Ac₂O₇Ti₂ (space group Imma, No. 74) by r²SCAN -> volume 13.5 Å3/atom